DFT results

## C15 TiCo2 (Fd-3m), Hf substituting for Co, 1 in 16
N12 results
average DOS within approximately ±0.4 eV of the Fermi level: 1.454 states/eV per atom

## L12 Pt₃Cr, point defect Nb_Pt, 1 out of 24
DFT-r2SCAN results
average DOS within approximately ±0.4 eV of the Fermi level: 0.971 states/eV per atom
electron spin polarization in an energy window around EF: 49.55 %
total spin moment per cell: 26.02 Bohr magnetons
largest on-site spin moment: 3.285 Bohr magnetons

## Cd2Zn4S3Se3 (Pm), Hg substituting for Zn (site 1 of 4), 1 in 8
DFT-PBEsol results
substitution energy: 1.11 eV

## potassium dichloroiodate(001) surface (C2/c), t_film = 8.7 Å
r²SCAN+D3(BJ)-ATM+SOC results
E_vac − E_VBM: 6.61 eV

## silver indium selenide (P2₁)
DFT-HSE06 results
calculated Eg: 0.63 eV
measured: AgInSe2 (chalcopyrite, I-42d): band gap = 1.24 eV

## Zn₂Rh₂Mg, (100) thin film, ≈14-Å-thick layer with the outermost Zn substituted by Cd, indices in the ordered crystal's lattice basis
vdW-DF-cx results
average DOS within approximately ±0.2 eV of the Fermi level: 0.463 states/eV per atom

## Cu₃AsS₄ (P4̄3m)
DFT-PBEsol results
average DOS within approximately ±0.4 eV of the Fermi level: 0.392 states/eV per atom

## PtNp(010) surface (Cmcm), t_film = 20.6 Å
rMS-RPBEl results
average DOS within approximately ±0.2 eV of the Fermi level: 3.516 states/eV per atom
electron spin polarization in an energy window around EF: 83.54 %
largest on-site spin moment: 3.820 Bohr magnetons